DFT results

monoclinic In3Ga4AlAs8 [Pm, no. 6], ε_biax = -1% in the (010) plane | evGW0@r²SCAN | calculated smallest direct gap 0.879 eV